Computed values

| Formula | Symmetry | System | Theory | Remark | Result |
|---|---|---|---|---|---|
| gas-phase dissociative electron attachment e⁻ + InMe(dmae) → InMe⁻ + dmae | - | dmae: 2-dimethylaminoethoxo | ωB97M-V//ωB97X-D3(BJ) | not checked against measurements | 0 K thermochemical threshold energy 2.28 eV |
| amorphous HfO2 with 6.7 OH per nm² | - | reaction O-H* + Hf(NMe2)4 → O-Hf(NMe2)3* + HNMe2 (Hf(NMe2)4 = tetrakis(dimethylamido)hafnium) at a full inhibitor layer of bis(dimethylamino)dimethylsilane (bound by SiMe2(NMe2)2 + H* → SiC4H12N* + C2H7N; 1.7 per nm²), less one molecule per cell,, 1.19 nm² cell | r2SCAN+rVV10 | not checked against measurements; one patch of a glass that a learned potential made; other bonds change too | energy of the transition state with respect to the separated reactants -1.64 eV; ΔE_TS, inhibited minus uninhibited surface, each at its best site 0.41 eV; energy of the adsorbed products relative to the separated reactants -2.06 eV; ΔE, separated reactants → separated products -1.95 eV |
| gas-phase reaction C6H5NH2 + Si(NH2)4 → NH3 + Si(NH2)3(NHC6H5) | - | second reactant: a molecular model of an amino group; surface modeled: silicon nitride | ωB97X-D3(BJ) | - | length of the newly formed H–N bond in the first product 1.01 Å; Mayer bond order of the first product's new hydrogen–nitrogen bond 1.00; length of the newly formed Si–N bond in the second product 1.73 Å; second-product Mayer bond order for the newly created Si–N bond 1.07; Hirshfeld atomic charge of Si in the second reaction product 0.48 e |
| an isolated pair of neutral N and Ru atoms | - | lowest electronic state found | scalar-relativistic r2SCAN | - | ε_HOMO(R = 1 Å) -3.75 eV; ε_HOMO(R = 1.1 Å) -4.01 eV; ε_HOMO(R = 1.2 Å) -4.28 eV; ε_HOMO(R = 1.3 Å) -4.52 eV; ε_HOMO(R = 1.4 Å) -4.72 eV |
| amorphous In-Ga-Zn oxide (In:Ga:Zn = 1:3:2) | - | O atom (neighbours Ga at 1.82 Å (which has 4 O), Zn at 2.03 Å (4 O), In at 2.13 Å (5 O), Zn at 2.37 Å (5 O)), defect-free, quenched sample 4, rearranged to a lower form, 1 eV broadening, energy scale calibrated to ZnO's measured peak | LAK with a full core hole on r2SCAN geometries | such values missed their lab check; a learned potential made the glass | O K-edge absorption onset at a cross section of 0.25 Mb 532.24 eV; absorption-weighted mean photon energy ⟨E⟩ at the O K edge from 528 to 548 eV 538.40 eV; O K-edge XANES peak energy (peak 1 of 3) 534.3 eV; absorption peak position E_peak at the O K edge (peak 2 of 3) 537.5 eV; hν at O K-edge XAS peak 3 of 3 539.3 eV |
| bare W(110) | - | reaction HfCl4 → HfCl3* + Cl* at a full inhibitor layer of acetic acid (bound by AcOH → C2H3O2* + ½ H2; 7.4 per nm²), less one molecule per cell,, 1.48 nm² cell | r2SCAN+rVV10 | the inhibitors move aside, over an unknown barrier | r‡(Hf–Cl) for the reacting atoms 2.86 Å; r‡(Cl–W) for the reacting atoms 2.47 Å |
| amorphous InGaZnO4 of low density (5.53 g/cm³) | - | In atom (with a share of the trapped electrons; neighbours O at 2.11, 2.17, 2.21 and 2.54 Å; nearest metal Zn at 2.73 Å; 1.75 Å from the defect) at an O vacancy holding one H (charge -1; as H on metal; the missing O was bonded to 3 In and 1 Ga; nearest metals Zn at 1.4 Å, In at 1.8 Å, In at 2.3 Å, Ga at 3.0 Å and Ga at 3.5 Å) | HSE06 on r2SCAN geometries | such values missed their lab check, which had only other elements; a learned potential made the glass; metals trap two of the electrons, and in HSE06 such forms are almost never as stable as charge +1; includes a lasting rearrangement of the glass | quadrupole coupling constant C_Q of ¹¹⁵In -306 MHz; asymmetry η_Q of the quadrupole coupling tensor 0.31 |
| Sr-doped wurtzite ZnO with Sr on 33.3% of cation sites | - | zero stress, one Zn32Sr16O48 SQS supercell, best unconstrained minimum-energy path found for switching 48 f.u. | HSE06 on r2SCAN+rVV10 geometries | not checked against measurements; the path passes a structure below both polar states | ΔE_sw (switching barrier) 3.6 meV per formula unit |
| aqueous conversion of [La(NH3)(H2O)7]³⁺ (square antiprismatic, singlet) to [La(NH3)(H2O)8]³⁺ (tricapped trigonal prismatic, singlet) | - | balancing H2O in the liquid state | r2SCAN-D4/SMD//B3LYP-D4 with no outer waters | not checked against measurements | standard free energy change ΔG° at 25 °C 0.8 kJ/mol |
| NH2/NH-terminated β-Si3N4(0001) with 6.0 NH2 nm⁻² and 6.0 NH nm⁻² | - | C atom (bonded to H, 2 C and Mg; one of 7 alike) of intact adsorbed MgCp2, adsorption density 0.67 nm⁻² | r2SCAN ΔSCF on r2SCAN+rVV10 geometries | not checked against measurements; partly dissociated, with a bond stretched by over 18% | C 1s binding energy minus that of C bonded to H, 2 C and Mg in gaseous MgCp2 -1.97 eV; initial-state part of the C 1s shift (relative to C bonded to H, 2 C and Mg in gaseous MgCp2) -1.09 eV; final-state (screening) part of the C 1s shift (relative to C bonded to H, 2 C and Mg in gaseous MgCp2) -0.88 eV |
| bare TiN(100) | - | C atom (in C3H9Si; bonded to 3 H and Si; one of 3 alike) of the adsorbed product of the step SiMe3Cl → SiMe3* + Cl*, coverage 0.86 per nm² | RPBE ΔSCF on r2SCAN+rVV10 geometries | not checked against measurements; the product may have lower forms | C 1s core-level shift relative to C bonded to 3 H and Si in gas-phase SiMe3Cl (adsorbate-free surface's work function added) -2.34 eV |
| NbAs | #109 | freestanding [100]-oriented nanowire, 1.25 nm in diameter,, 24-atom Nb12As12 repeat unit | DFT-r2SCAN | - | bond deficit of the ideal cut normalised to the bulk bond count (r_cut = 3.16 Å) 18 %; share of atoms with fewer nearest neighbours than in the bulk (ideal cut) 50 % |